Calculated properties

At the DD-PBE0 on HSE06 geometries level, a substitutional Ir impurity at the Zr site in monoclinic zirconia (charge +2, spin 3/2, about C1 symmetry, nucleus: Zr with 7 O at 2.04 to 2.25 Å, 3.23 Å from the atom with the most spin) (remark: not checked against measurements) shows a ⁹¹Zr quadrupole coupling constant CQ of 21.4 MHz. According to PBE0-D3(BJ)//ωB97X-D3(BJ), the gas-phase dissociation LaH(tBu)2 → La(tBu)2 + H (remark: not checked against measurements) has a 0 K bond dissociation energy of 2.79 eV. According to HSE06 on r2SCAN geometries, an O atom (bonded to 1 In and 3 Zn; 2.05 Å from the defect) at an O vacancy (charge +2; the missing O was bonded to 5 Zn; nearest metals Zn at 2.0 Å, Zn at 2.1 Å, Zn at 2.1 Å, Zn at 2.5 Å and Zn at 2.5 Å) in a-In-Zn-O (cation ratio In:Zn = 1:2) (remark: such values missed their lab check; a learned potential made the glass; includes a lasting rearrangement of the glass) has a ¹⁷O C_Q of -3.09 MHz. At the rev-vdW-DF2 level, the band of the O-H stretch of OH bonded to Si (one mode per cell) at the reacting site before the step Sn-O-H* + HfCl4 → Sn-O-HfCl3* + HCl (earlier: SnCl4 binds at O-H and loses Cl as HCl, then H2O replaces the grafted group's Cl with OH, releasing HCl (three times)) on α-cristobalite SiO₂(101) surface with 4.9 single silanol groups per nm² (1.6 nm² cell) (remark: not checked against measurements) shows an infrared intensity per cell for polarization perpendicular to the surface of 6.9 km/mol. At the r2SCAN on HSE06 geometries level, a substitutional Ni impurity at the Ge site in rutile germanium dioxide (charge -2, spin 1, about D2h symmetry, nucleus: Ni with 6 O at 1.99 to 2.01 Å, part of the defect and with the most spin) shows a Voronoi atomic spin population ρ of 1.680 electrons. According to binary-encounter-Bethe (BEB) theory on G0W0 levels//ωB97X-D3(BJ), gaseous PFBr (name: bromofluorophosphorus) (remark: this method missed its lab check) has a maximum of the total ionization cross section σ_ion(E) for electron collisions of 8.44 Å². According to DFT (r2SCAN), antipolar Pbca-ZrO₂ with 6.25% of the host cations replaced by barium and 3.12% of the oxygen sites left vacant to compensate (clamped to the polar phase's (111) plane at +2% biaxial strain, in its own lowest orientation, one quasi-random Zr30Ba2O62 cell) (remark: not checked against measurements; the polar phase is strongly distorted) has a relative energy with respect to the ferroelectric Pca2_1 film of -1.0 meV per formula unit. At the PBE0-D3(BJ)//ωB97X-D3(BJ) level, the vapor-phase conversion of MoBr₄ to Mo((CH₃)₃CNH)Br₃ by protonolysis with (CH₃)₃CNH₂ (byproduct HBr) (remark: the same calculation in ωB97M-V missed its lab check on activation energies) shows a TS enthalpy relative to isolated reactants (triplet surface, T = 298 K) of 27.5 kJ/mol. At the r2SCAN on r2SCAN+rVV10 geometries level, the adsorbed product of the step O-H* + O-Hf(C5H5)(NMe2)2* → (O)2Hf(C5H5)(NMe2)* + HNMe2 (earlier: HfCp(NMe2)3 binds at O-H and loses NMe2 as HNMe2) on amorphous HfO2 with 6.7 OH per nm² (coverage 0.84 per nm²) (remark: one small patch, and a learned potential made the glass; the product may have lower forms) shows an adsorbate-induced vacuum level shift relative to the adsorbate-free surface of 0.08 eV. At the ωB97X-D3(BJ) level, the reactant complex of the gas-phase protolysis HfCl4 + (CH3)2NNH2 → Hf(CH3N(CH3)NH)Cl3 + HCl (singlet) shows a relative entropy at 298 K and 1 bar (vs. separated reactants) of -175.0 J/(mol K) and a Hirshfeld charge of the first reactant fragment of -0.40 e. At the DFT (r2SCAN) level, an O atom (bonded to 3 In and 1 Zn; 3.04 Å from the defect) at an O vacancy holding one H (charge +1; as H on metal; the missing O was bonded to 3 In and 1 Zn; nearest metals In at 2.3 Å, In at 2.4 Å, In at 2.4 Å, Zn at 2.7 Å and In at 2.9 Å) in amorphous In-Zn oxide (In:Zn = 2:1) (remark: not checked against measurements; a learned potential made the glass; the structure isn't a minimum in HSE06; includes a lasting rearrangement of the glass; without the cell's charged background, about 0.2 eV higher per unit of positive charge; with the core hole its sign may differ) shows an initial-state O 1s core-level shift (CLS) from the mean O binding energy in the defect-free film of 0.43 eV and an O 1s BE shift (initial state only, same atom, defective minus pristine) of -0.23 eV. At the LAK on r2SCAN geometries level, a Zn atom (bonded to 4 O and 1 H; to 4 O without the defect; 1.86 Å from the defect) at interstitial H (charge -1; as H on metal; nearest metals Ga at 1.7 Å, Zn at 1.9 Å, Zn at 2.6 Å, Ga at 3.1 Å and Ga at 3.3 Å) in amorphous In-Ga-Zn oxide (In:Ga:Zn = 1:4:1) (remark: such values missed their lab check; a learned potential made the glass; usually not the lowest form at this charge) shows a ⁶⁷Zn quadrupole coupling C_Q (eQV_zz/h) of -21.1 MHz. At the TASK level, H_i near the a-HfO₂/a-Al₂O₃ interface (1.1 Å into the amorphous Al2O3 from interface 1, bonded to 1 O at charge +1, bonded to 1 Al + 1 Hf at charge -1) (remark: one site in one model; a metastable level in HSE06; the same calculation in HSE06 missed its lab check) shows a trap energy ET − EV for the 0/-1 transition, with respect to the a-HfO₂ valence band of 1.25 eV. According to PBEsol on HSE06 geometries, the F-Mg pair (Fᵢ–Mg(Si)) in 4H-silicon carbide (P6₃mc) (4H polytype, charge 0, spin 1/2, on the quasi-cubic site of Si, about Cs symmetry, nucleus: F with 1 C at 1.44 Å and 1 Mg at 1.79 Å, part of the defect, 2.38 Å from the atom with the most spin) (remark: in a test radical the isotropic part was over 25% off the all-electron value) has a ¹⁹F isotropic hyperfine interaction A_iso of 127 MHz and an anisotropic ¹⁹F hyperfine constant b (A∥ = a + 2b) of 26.5 MHz. At the rev-vdW-DF2 level, EtOH adsorbed on bare ZrN(100) (coverage 0.73 per nm², intact) (remark: the same calculation in r2SCAN+rVV10 missed its lab check) shows an energy of adsorption, negative when adsorption is favorable of -0.89 eV. At the DFT (r2SCAN) level, Y substituting for Ta in amorphous TaC (mean over sites) (remark: not checked against measurements; a learned potential made the glass) shows a formation energy of the substitutional atom, bulk Y and Ta references of -0.03 eV. At the r2SCAN+rVV10 level, the reaction S-S + HCl → S-Cl + H-S of one molecule with one S-S bond in amorphous phase of GeS₂ (at one 2.06 Å bond picked for a low transition state, with the attacked S bonded to 1 S and 1 Ge, and the leaving S to 2 S at an angle of 107° to the bond) (remark: a learned potential made the glass; the highest of 3 saddles; a higher saddle may lie on the way) shows a ZPE correction to the barrier measured from the separated reactants (free gas and empty glass) of 0.03 eV. According to r2SCAN with semicore states, an O atom (bonded to 2 In and 1 Ga at 1.88 to 2.15 Å) in a-In-Ga-O (cation ratio In:Ga = 2:1) (defect-free, quenched sample 6) (remark: such values missed their lab check; a learned potential made the glass) has a ¹⁷O C_Q of 3.26 MHz. According to collision-limit rate theory on PW6B95-D3(BJ)//ωB97X-D3(BJ), the gas-phase protolysis Co(acac)2 + (CH3)3CNH2 → Co((CH3)3CNH)(acac) + Hacac (Hacac: acetylacetone (enol), acac: acetylacetonate) (remark: the same calculation in ωB97M-V missed its lab check on rates; no saddle was found, and the real rate may be far lower) has a log10 of the upper-bound bimolecular rate constant in cm³/(molecule·s) at 100 °C (high-pressure limit) of -28.8, a log10 of the upper-bound bimolecular rate constant in cm³/(molecule·s) at 200 °C (high-pressure limit) of -24.4, a log10 of the upper-bound bimolecular rate constant in cm³/(molecule·s) at 300 °C (high-pressure limit) of -21.6 and a log10 of the upper-bound bimolecular rate constant in cm³/(molecule·s) at 400 °C (high-pressure limit) of -19.6. At the hybrid DFT (HSE06) level, the V_C-H complex near the interface of SiO₂ on polar 4H-SiC faces (3.8 Å into the 4H-SiC from interface 1, the Si face, (0001), of 4H-SiC against SiO2) (remark: one site in one model) shows a net spin magnetic moment in charge state +2 of 1 μ_B, a nearest-neighbor distance of the H atom, to Si, charge state +2 of 1.554 Å, an intrinsic atomic orbital charge, H atom, q = +2 of -0.17 e and a largest atomic Hirshfeld spin population, on Si, charge state +2 of 0.22 μ_B. According to DD-PBE0 on HSE06 geometries, a substitutional vanadium impurity at the Y site in cubic yttrium oxide (Ia3̄) (charge -1, spin 3/2, on the Y site with 6 O at a mean 2.28 Å, about S6 symmetry, nucleus: V with 6 O at 2.27 Å, part of the defect and with the most spin) has a Voronoi atomic spin population ρ of 2.775 electrons. According to LAK on r2SCAN geometries, a Ga atom (bonded to 4 O at 1.85 to 1.93 Å) in a-Ga-Zn-O (cation ratio Ga:Zn = 2:1) (defect-free, quenched sample 4) (remark: such values missed their lab check; a learned potential made the glass) has a ⁷¹Ga quadrupole coupling constant (C_Q) of 13.5 MHz. According to r2SCAN+rVV10, the ligand transfer F* + Ga(CH3)3 → CH3* + GaF(CH3)2, which hands CH3 to the added Al atom (originally bonded to 5 F) on α-AlF₃(011̄2) with an added AlF₃ monomer (1.92 nm² cell) (remark: the saddle covers only part of the step) has a Bader charge on the reacting Al atom in the transition state of 2.63 e, a Bader charge on the reacting F atom in the transition state of -0.86 e, a Bader charge on the reacting Ga atom in the transition state of 1.41 e and a Bader charge on the reacting C atom in the transition state of -0.62 e. According to r2SCAN with semicore states, an O atom (bonded to 3 In and 1 Zn at 1.99 to 2.49 Å) in amorphous In-Ga-Zn oxide (In:Ga:Zn = 10:1:1) (defect-free, quenched sample 7) (remark: such values missed their lab check; a learned potential made the glass) has a ¹⁷O C_Q of 3.78 MHz. At the DFT (r2SCAN) level, Zn₂SnO₄ (P₄₁₂₂) with Ge at 1.5×10²¹ cm⁻³ on 6.25% of Zn sites (periodic array of neutral dopants, site beside 4 O, at the undoped r2SCAN lattice, site symmetry 2) (remark: not checked against measurements; another form is close in energy, and other methods may prefer it) shows a c-axis lattice strain upon cell relaxation of 0.481 %, an in-plane lattice strain (⊥ c) on relaxing the cell of 0.413 %, a linear lattice strain per unit dopant concentration of 2.82 Å3 and a calculated bandgap shift caused solely by the dopants' lattice strain of -0.056 eV. According to PBE0-D3(BJ)//ωB97X-D3(BJ), the gas-phase dissociative ionization e⁻ + SiMe3(NMe2) → SiMe3 + NMe2⁺ (rearranged) + 2 e⁻ (remark: not checked against measurements) has a thermochemical threshold Eth(0 K) of 9.72 eV. According to hybrid DFT (HSE06), Mg on Ga's site next to a vacancy of As in zinc-blende GaAs (F-43m) (charge +1, spin 1/2, about C3v symmetry, nucleus: Ga with 4 As at 2.45 to 2.46 Å, 7.8 Å from the atom with the most spin, mean of 6 alike) (remark: this charge is never the stable one; not fully relaxed; rough, as it's sensitive to the k-mesh; the isotropic part lacks core polarization) has a smallest-magnitude principal value of the ⁶⁹Ga hyperfine tensor of 12.1 MHz, a ⁶⁹Ga A-tensor eigenvalue of intermediate magnitude of 12.5 MHz and a ⁶⁹Ga principal hyperfine coupling constant (largest in magnitude) of 13.5 MHz. At the DFT (r2SCAN) level, O on N's site in Si2N2O (Cmc21) (net spin 0 μB at charge -1 and 1 μB at charge -2, in a metastable form at charge -1) (remark: one charge is never the lowest (negative U); such values missed their lab check) shows a reorganization energy in charge state -1, from the optimized geometry of charge state -2 of 1.75 eV, a dimensionless Huang–Rhys coupling constant S for the defect relaxing in charge state -1 from its charge -2 geometry of 53, an effective phonon energy at charge -1, -1/-2 configuration coordinate of 29 meV, an effective phonon energy at charge -2, -1/-2 configuration coordinate of 32 meV and a FWHM at 0 K of the luminescence from hole capture by a centre of charge -2 of 0.52 eV. At the RPBE//r2SCAN+rVV10 level, the etch step (*Ge)2(*SiF)GeF → the surface without it + GeF2(g) (GeF2 leaving, with its neighbour's F; once the site has reacted with 1 F2) on bare Si₀.₅Ge₀.₅(100) surface, buckled-dimer p(2×2) phase (1.22 nm² cell) (remark: r2SCAN+rVV10 missed its lab check on desorption; for the first to leave a perfect terrace; one random arrangement of the alloy; other bonds change too) shows a ΔE_rxn (to separated products) of 3.37 eV and a desorption energy E_des of the volatile product of 0.32 eV. At the RPBE on r2SCAN geometries level, Sb migration by the interstitial mechanism in IrO2 (P42/mnm) (remark: not checked against measurements; a structure wasn't relaxed in its final electronic state) shows an activation energy for migration in the [001] direction of 0.54 eV, an activation energy for migration in three dimensions of 1.62 eV, a transition-state solution energy of Sb, highest saddle, vs. elemental bulk Sb of 5.79 eV, a true interstitial energy above the ground-state configuration on a host lattice site of 0.23 eV and an activation energy for migration as a true interstitial, with no stop on a host atom's site of 0.32 eV. According to r2SCAN with a full core hole, an O atom (neighbours Ga at 1.87 Å (which has 5 O), Ga at 1.95 Å (6 O), Ga at 1.98 Å (5 O), Ga at 2.34 Å (4 O); 3.74 Å from the defect) at an O vacancy (charge 0; the missing O was bonded to 3 Ga; nearest metals Ga at 1.5 Å, Ga at 1.6 Å, Ga at 2.2 Å, Ga at 3.1 Å and Zn at 3.5 Å) in a-Ga-Zn-O (cation ratio Ga:Zn = 5:1) (1 eV broadening, energy scale calibrated to ZnO's measured peak) (remark: such values missed their lab check; a learned potential made the glass) has a rising-edge energy at 0.25 Mb in the O K-edge absorption spectrum of 532.81 eV, an E_centroid (O K-edge XAS, 528–548 eV) of 539.14 eV, a X-ray absorption peak energy Ep (O K edge, 1st of 3 peaks) of 534.7 eV, a hν at the 2nd of 3 O K-edge absorption maxima of 539.5 eV and a position of the 3rd of 3 oxygen K-edge X-ray absorption peaks of 545.8 eV. According to HSE06 ΔSCF, an O atom (bonded to 1 B at 1.33 Å and 1 Si at 1.66 Å with an angle of 145°; bonded to the added B; 0.3 Å into the Si from the interface) at a Si dangling bond (backed by two Si and one O) with B in place of the Si (charge 0; 1.1 Å into the Si from the interface) in a stack of HfO₂ on (001)-oriented Si (remark: atoms' shifts narrowly missed their lab check; one small model of the interface; includes this model's interface dipole) has an O 1s chemical shift from the average binding energy in the bulk-like region of the amorphous HfO₂ in the absence of the defect of 1.15 eV.